Ta2Ru5B2P in P4/mbm by r2SCAN => ρλ figure of merit along the worst transport axis 53.0 ×10⁻¹⁶ Ω m²
Ti5Sn2P2 in Cmce by r2SCAN => electric field gradient V<sub>zz</sub> at Sn 18.4 ×10²¹ V/m², EFG asymmetry (Sn) 0.90, electric field gradient V<sub>zz</sub> at P 2.31 ×10²¹ V/m², EFG asymmetry (P) 0.90
SrCaY2In4 in R-3m by r2SCAN => shear modulus of elasticity 23.2 GPa, tensile modulus 59.7 GPa, Poisson coefficient 0.29, crystal density 5.58 g/cm^3, bulk modulus 47.4 GPa, elastic anisotropy index Aᵁ 2.9
Ca2IrAgN in P4/mmm by r2SCAN => mean atomic volume 19.2 A^3/atom
Mg2Co3O8 in P-1 by r²SCAN+U => mean atomic volume 9.7 A^3/atom
CaMgIn3 in I-4m2 by r2SCAN (remark: metallic, and in good metals electrons carry most of the heat) => B/G 1.72, longitudinal sound velocity 3.92 km/s, speed of sound (transverse waves) 2.24 km/s, average elastic wave velocity v<sub>m</sub> 2.49 km/s, Θ<sub>D</sub> 248 K, minimum phonon thermal conductivity 0.52 W/mK
Ti<sub>2</sub>N<sub>2</sub>F in #139 by r2SCAN => elastic constant C<sub>11</sub> 487 GPa, elastic constant C<sub>12</sub> 123 GPa, elastic constant C<sub>13</sub> 76.8 GPa, elastic constant C<sub>33</sub> 481 GPa, elastic constant C<sub>44</sub> 61.1 GPa, elastic constant C<sub>66</sub> 187 GPa
Y<sub>5</sub>Ga<sub>2</sub>B<sub>8</sub> (yttrium gallium boride) in #127 by r2SCAN => L* value 74, redness (a*) 0.00, b* value 3, CIE 1976 a,b chroma 3